Calculated properties

[r²SCAN+rVV10] tetragonal Hf₀.₅Zr₀.₅O₂ (P42/nmc) whose cation sites are 6.25% La and 6.25% Y and whose O sites are 3.12% vacant for charge compensation, stress-free, one quasi-random Hf14Zr14La2Y2O62 cell (remark: not checked against measurements): Hill bulk modulus = 197 GPa, Hill shear modulus = 60 GPa
[r²SCAN+rVV10] Ga-substituted polar orthorhombic Hf₀.₂₅Zr₀.₇₅O₂ with Ga on 12.5% of cation sites and 3.12% of the O sites vacant to compensate it, stress-free, one quasi-random Zr21Hf7Ga4O62 cell (remark: not checked against measurements; the polar phase is strongly distorted; uncertain, as one strain is very soft): Hill bulk modulus = 188 GPa, Hill shear modulus = 80 GPa
[DFT (PBEsol)] Y/P co-substituted Pca2₁ HfO₂ (Y on 6.25% of cation sites, P on 6.25% of cation sites), stress-free, one quasi-random Hf28Y2P2O64 cell (remark: not checked against measurements): Hill bulk modulus = 174 GPa, Hill shear modulus = 66 GPa